Task: estimate the PBEsol on HSE06 geometries result for the Te–Au complex (Te(Si)–Au(Si)) in Si (charge 0, spin 1/2, about Cs symmetry, nucleus: Si with 3 Si at 2.32 to 2.36 Å and 1 Au at 2.37 Å, 2.37 Å from the atom with the most spin, mean of 2 alike) (remark: the isotropic part lacks core polarization).
Answer: isotropic ²⁹Si hyperfine coupling a -67.3 MHz and axial ²⁹Si hyperfine coupling b (A∥ = a + 2b) -17.4 MHz

Q: What does optB88-vdW//rev-vdW-DF2 give for the reaction Hf(NH2)Cp2* → HfCp2* + NH2* on Hf/N-terminated HfN(100) (remark: this method puts whole depositions too far uphill)?
A: The reaction energy (each species adsorbed separately) is 0.52 eV.

Task: estimate the LAK with a full core hole on r2SCAN geometries result for an O atom (of a hydroxyl; neighbours Ga at 1.88 Å (which has 4 O), Zn at 1.98 Å (4 O); H at 1.037 Å; 1.04 Å from the defect) at interstitial H (charge +1; as a hydroxyl; nearest metals Ga at 2.3 Å, Zn at 2.4 Å, Ga at 2.4 Å, Ga at 2.6 Å and Zn at 2.7 Å) in a-GaZnO (Ga:Zn = 1:2) (remark: such values missed their lab check; a learned potential made the glass).
Answer: shift of the onset of the O K-edge absorption (relative to the same atom without the defect) 1.77 eV and shift of the centroid of the O K-edge absorption (relative to the same atom without the defect) 0.97 eV

Q: What does PBEsol on HSE06 geometries give for interstitial H (charge -1; 1.2 Å into the amorphous SiO2 from the interface; nearest its centre are H at 0.0 Å, O at 1.0 Å and O at 1.5 Å) in a stack of SiO2 on 4H-SiC(1-100) (remark: atoms' shifts narrowly missed their lab check; one small model of the interface; its carriers may lie in a trap of the stack's own; atoms move off their sites; the H stays a proton, with its electrons on the stack's own atoms)?
A: The initial-state O 1s binding-energy shift caused by the defect (one atom 1.0 Å from the defect's centre) is -0.56 eV, the initial-state O 1s binding-energy shift caused by the defect (one atom 1.5 Å from the defect's centre) is -0.09 eV, the initial-state Si 2p binding-energy shift caused by the defect (one atom 2.4 Å from the defect's centre, the lower in value of 2 sorts there) is -0.53 eV, the initial-state Si 2p binding-energy shift caused by the defect (one atom 2.4 Å from the defect's centre, the higher in value of 2 sorts there) is -0.38 eV, the initial-state O 1s binding-energy shift caused by the defect (one atom 2.5 Å from the defect's centre) is -1.24 eV and the initial-state Si 2p binding-energy shift caused by the defect (one atom 2.5 Å from the defect's centre) is -0.62 eV.

Q: What does rev-vdW-DF2 give for SiCl₂F₂ adsorbed on the Si/Ti-terminated Ti₅Si₃(0001) surface (remark: this method missed its lab check; the program warned about an electronic state)?
A: The adsorption energy (negative if bound) is -2.17 eV and the formation energy (against HF(g), SiH4(g), HCl(g) and H2(g)) is -6.31 eV.

Task: estimate the HSE06 ΔSCF on r2SCAN+rVV10 geometries result for a surface O atom (bonded to 3 Zr, and to Sn of the adsorbate; 0.4 Å below the adsorbate-free surface's top heavy atom) beside intact adsorbed Sn(NMe2)4 on clean (1̄11)-oriented monoclinic ZrO₂ surface (areal coverage of 0.75 per square nanometer) (remark: its lab check passed, but had no case like this).
Answer: core-level O 1s binding energy (from the vacuum level of the adsorbate-free surface, calibrated to one measured line) 534.94 eV and core-level O 1s binding-energy shift (relative to the substrate's own line) -0.24 eV

Task: estimate the optB88-vdW//rev-vdW-DF2 result for the reaction Ru(hfac)2(CO)2* → Ru(hfac)(CO)2* + hfac* on Ru(0001) precovered with 5.0 H per nm² (1.59 nm² cell, hfac: hexafluoroacetylacetonate) (remark: the same calculation in rev-vdW-DF2 missed its lab check on clean surfaces' barriers; the search may have missed a lower arrangement of the layer; DFT didn't follow the whole path).
Answer: activation barrier from the adsorbed reactant 0.72 eV

Task: estimate the rev-vdW-DF2 result for a 6-atom Pd cluster on β-Si3N4(10-10) with 4.5 NH2 and 4.5 NH per nm² (lowest form found, unreacted with the surface) (remark: the same calculation in r2SCAN+rVV10 missed its lab check; an atom lies within the surface).
Answer: energy per atom relative to the bulk metal 1.49 eV, binding energy per atom against free atoms (positive if bound) 2.54 eV, energy to split into adsorbed clusters of 4 and 2 atoms 1.87 eV and energy to split into adsorbed clusters of 3 and 3 atoms 2.14 eV

Q: What does RPBE give for diffusion of the interstitial N along the coincidence interface of tetragonal WSi2(110) with N-terminated TiN(111) (coincidence-site match of 4:9 surface cells, θ = 0.2°, TiN strain 1.2%, 0.4%) (remark: the same calculation in r2SCAN missed its lab check; an idealized interface; some host atoms leave their sites in the lowest form)?
A: The migration barrier (along [-111]) is 1.62 eV, the migration barrier (in the plane, perpendicular to [-111]) is 2.03 eV, the migration barrier in the easiest direction minus the bulk's is 0.81 eV and the migration barrier in the easiest direction minus the bulk's, plus the segregation energy is -2.49 eV.

Q: What does DFT-r2SCAN give for a Zn atom (bonded to 4 O; 2.44 Å from the defect) at interstitial H (charge -1; as a hydroxyl; nearest metals Zn at 2.3 Å, Zn at 2.4 Å, Zn at 2.7 Å, In at 2.7 Å and In at 3.0 Å) in a-InZnO (In:Zn = 2:1) (remark: such values missed their lab check; a learned potential made the glass; it may ionize in a larger cell; metals trap two of the electrons, and in HSE06 such forms are almost never as stable as charge +1)?
A: The quadrupole coupling C_Q of ⁶⁷Zn is 35.7 MHz and the field-gradient asymmetry η is 0.32.

Task: estimate the DFT-HSE06 result for the vacancy–S complex (Vac(B)–S(N)) in cubic BN [F4̄3m, cubic] (charge +1, spin 1/2, about Cs symmetry, nucleus: S with 3 B at 1.88 to 1.89 Å, part of the defect, 2.37 Å from the atom with the most spin) (remark: may be spin-contaminated; the isotropic part lacks core polarization).
Answer: principal ³³S hyperfine value (smallest in size) 43.5 MHz, principal ³³S hyperfine value (middle in size) 58.4 MHz and principal ³³S hyperfine value (largest in size) 81.8 MHz

Q: What does optB88-vdW//rev-vdW-DF2 give for the reaction N2H4* → NH2NH* + H* on Rh(111) precovered with 11.9 F per nm² (1.01 nm² cell) (remark: the same calculation in rev-vdW-DF2 missed its lab check on clean surfaces' barriers; a lower path, on which other bonds change too, may exist)?
A: The activation barrier from the adsorbed reactant is 2.49 eV, the reverse activation barrier from the separately adsorbed products is 1.25 eV and the energy of the transition state less that on the clean surface, both relative to the gas is -0.10 eV.